Simulation summary

MS1 run on L12 MnPt3 (Pm-3m), Pd substituting for Mn, 1 in 8 finished: density of states within about 0.4 eV of the Fermi level = 0.845 states/eV per atom, spin polarisation near the Fermi level = 14.00 %, net spin moment of the cell = 29.95 μB, largest spin moment on one atom = 4.037 μB
r2SCAN meta-GGA run on In3Ti4W (P4/mmm) finished: density of states within about 0.4 eV of the Fermi level = 0.702 states/eV per atom
r2SCAN meta-GGA run on HfNb2C3 (P-3m1), Mo substituting for Nb, 1 in 8 finished: density of states within about 0.4 eV of the Fermi level = 0.282 states/eV per atom
HSEsol run on VIr3 (Pm-3m), Zr substituting for V, 12.5% Zr finished: density of states within about 0.4 eV of the Fermi level = 0.331 states/eV per atom
DFT (PBEsol) run on RuTaTiW (P4mm), neutral vacant Ta site, calculated in a cell of 32 atoms finished: density of states within about 0.4 eV of the Fermi level = 0.680 states/eV per atom
r2SCAN meta-GGA run on CuPt6Sb (P4/mmm), substitutional Rh impurity at the Pt site (next to 4 Cu and 8 Pt), 1 out of 24 finished: density of states within about 0.4 eV of the Fermi level = 0.715 states/eV per atom
SOGGA11 run on Co2GaHf (Fm-3m), neutral vacant Hf site, calculated in a cell of 32 atoms (remark: doubtful) finished: density of states within about 0.4 eV of the Fermi level = 0.779 states/eV per atom, spin polarisation near the Fermi level = 11.78 %, net spin moment of the cell = 3.714 μB, largest spin moment on one atom = 0.302 μB
HSE06 hybrid DFT run on Cr3Ir (Pm-3n) finished: density of states within about 0.4 eV of the Fermi level = 0.856 states/eV per atom
DFT (PBEsol) run on Mg2Pd3Sn2 (R3m), neutral Mg on the Pd site (site 1 of 3), calculated in a cell of 28 atoms finished: density of states within about 0.4 eV of the Fermi level = 0.379 states/eV per atom
HLE17 run on In2SnTe4 (C2/m) finished: density of states within about 0.4 eV of the Fermi level = 0.225 states/eV per atom
r2SCAN-L run on MgP3Rh4Y2 (C222) finished: density of states within about 0.4 eV of the Fermi level = 0.453 states/eV per atom
HSE06 hybrid DFT run on Se6TaZr2, neutral Ta on the Zr site in a sheet, calculated in a cell of 36 atoms finished: density of states within about 0.4 eV of the Fermi level = 0.308 states/eV per atom
HSE06 hybrid DFT run on AgAl3Cu (I4mm), neutral vacant Ag site, calculated in a cell of 45 atoms (remark: doubtful) finished: density of states within about 0.4 eV of the Fermi level = 0.292 states/eV per atom
DFT (PBEsol) run on A15 AuV3, substitutional Lu impurity at the Au site, 1 out of 8 finished: density of states within about 0.4 eV of the Fermi level = 1.354 states/eV per atom
WC run on Al11FeLa (P-1), neutral vacant Al site (next to 8 Al and 1 Fe), calculated in a cell of 26 atoms finished: density of states within about 0.4 eV of the Fermi level = 0.467 states/eV per atom
r2SCAN meta-GGA run on C2N3Nb4V (P3m1), neutral vacant C site (next to 3 Nb and 3 V), calculated in a cell of 40 atoms finished: density of states within about 0.4 eV of the Fermi level = 0.438 states/eV per atom
r2SCAN-L run on Ir3Mg2Ta2 (R-3m) finished: density of states within about 0.4 eV of the Fermi level = 0.377 states/eV per atom
vdW-DF-C09 run on LaZnC (C2/m), Mg substituting for Zn, 1 in 8 finished: density of states within about 0.4 eV of the Fermi level = 0.676 states/eV per atom
SCAN+rVV10 run on Al4La2NiPt3 (P-4m2) finished: density of states within about 0.4 eV of the Fermi level = 0.690 states/eV per atom
optPBE-vdW run on CGe5Si2 (Cmm2), neutral native Ge interstitial, calculated in a cell of 32 atoms finished: density of states within about 0.4 eV of the Fermi level = 0.224 states/eV per atom
DFT (PBEsol) run on Al3Ba3Ga2 (P63/mmc), substitutional K impurity at the Ba site (14-fold site), 1 out of 12 finished: density of states within about 0.4 eV of the Fermi level = 0.482 states/eV per atom
DFT (PBEsol) run on MgO4Ru (I41/a) finished: density of states within about 0.4 eV of the Fermi level = 0.545 states/eV per atom, spin polarisation near the Fermi level = 13.21 %, largest spin moment on one atom = 0.562 μB
DFT (PBEsol) run on Y3Cu9Al2 (C2/m), neutral Y vacancy (18-fold site), 28-atom cell finished: density of states within about 0.4 eV of the Fermi level = 0.518 states/eV per atom
r2SCAN meta-GGA run on AgGe3La2Zn4 (C222), substitutional Sn impurity at the Ge site (4-fold site), 1 out of 9 finished: density of states within about 0.4 eV of the Fermi level = 0.257 states/eV per atom
rMS-RPBEl run on AlCr4W (F-43m) finished: density of states within about 0.4 eV of the Fermi level = 0.603 states/eV per atom
DFT (PBEsol) run on Sr2NiSi3 (Pmm2), neutral Si-on-Ni antisite, 24-atom cell finished: density of states within about 0.4 eV of the Fermi level = 0.443 states/eV per atom
r2SCAN+D3(BJ) run on As2Te5 (C2/m) finished: density of states within about 0.4 eV of the Fermi level = 0.131 states/eV per atom
DFT (PBEsol) run on Ti2Sn2S5Se3 (Cm) finished: density of states within about 0.4 eV of the Fermi level = 0.260 states/eV per atom
r2SCAN meta-GGA run on Ni2InSn (Pmm2), neutral Sn-on-In antisite (next to 1 In, 6 Ni and 2 Sn), 24-atom cell finished: density of states within about 0.4 eV of the Fermi level = 0.491 states/eV per atom
DFT (PBEsol) run on Ag2Au6Cu2Mn (C2/m) finished: density of states within about 0.4 eV of the Fermi level = 0.312 states/eV per atom, spin polarisation near the Fermi level = -8.86 %, largest spin moment on one atom = 4.014 μB, energy of mixing from MnAu8Cu2 and MnAg8Cu2 in the C2/m structure = -16.74 meV/atom
mBEEF run on C3Si2Ti5 (R-3m), substitutional W impurity at the Ti site (site 1 of 3), 1 out of 20 finished: density of states within about 0.4 eV of the Fermi level = 0.349 states/eV per atom
DFT-LDA run on Ge3Si5Ti7W (Pm) finished: density of states within about 0.4 eV of the Fermi level = 0.634 states/eV per atom